Within DFT (r2SCAN), interstitial F at a high-Σ asymmetric grain boundary in bcc Mo (Σ75, (3 4̄ 0)/(2 1̄1 10), 52.2°) (site 117 of 129, sorted from most to least stable with an ML potential, 0.67 solute atoms nm⁻²) is found to have a shortest F-Mo distance of 2.05 Å, a Bader charge of the F solute of -0.81 e and a Voronoi volume of the F solute of 11.7 Å³.